At the PET-OMAD-S (machine-learned potential) level, Zr4Te5S3 (space group Cm) (remark: doubtful: it includes the strain energy of another functional's geometry) shows a ΔH_mix relative to ZrTe2 (P63mc) and ZrS2 (P63mc) of 5.403 meV atom⁻¹.
According to r2SCAN+D3(BJ), monoclinic ordered ZrTe0.25S1.75 (space group Cm, monoclinic) has a ΔH_mix relative to ZrTe2 (P63mc) and ZrS2 (P63mc) of 7.988 meV atom⁻¹.